First-principles data

According to r2SCAN+SOC, tetragonal CdIrZn2 [#119] has a volume of 15.1 Å³/atom.
At the SG4 level, YSO [Cmce] shows a volume of 16.0 Å³/atom.